crystal; symmetry; system; functional; result
SrPdTe; P-6m2; Pd_Te^{×} (site 1 of 2), 36 atoms/cell; HSE06; N(E) within ~0.4 eV of EF 0.060 states/eV per atom
Ba3Pd3Cu; -; (001)-oriented slab, ca. 15 Å thick, in the ordered crystal's own setting, outermost Pd sites occupied by Zn; HSEsol+SOC; vacuum work function 2.7 eV
Sr2Ni3AuSb4; C222; Si_Sb (site 1 of 3), 1/12 substitution; MS-B86bl; N(E) within ~0.4 eV of EF 0.491 states/eV per atom
Ce2Si7; Cmmm; -; SCAN; N(E) within ~0.4 eV of EF 0.882 states/eV per atom
CrMnAl2; P4mm; (110)-oriented surface, 8.2 Å slab; PBEsol; vacuum work function 4.6 eV
MnIn2GeO6; R3; In_Mn^{×}, 40 atoms/cell; PBEsol+DMFT; "long-time d-shell moment in the paramagnet (maximum over sites) 4.836 Bohr magnetons; largest instantaneous d-shell moment m_inst 4.853 Bohr magnetons"
Ti4ZnInO2; P-6m2; -; PBEsol+DMFT; "long-time d-shell moment in the paramagnet (maximum over sites) 0.246 Bohr magnetons; largest instantaneous d-shell moment m_inst 1.639 Bohr magnetons"
SnCl2; C2/m; atomically thin sheet, layer number N = 1; rVV10; E_vac − E_CBM 4.5 eV